First-principles data

## TiAl(101) bonded to polar orthorhombic hafnia-type HfO2(210)
r²SCAN+rVV10 with HSE06 band edges results
φ_Bn: 1.81 eV